When the (100) surface of SrIr2Ge2 (I4/mmm) (6.3 Å film) is calculated with PBEsol, the workfunction is 3.95 eV.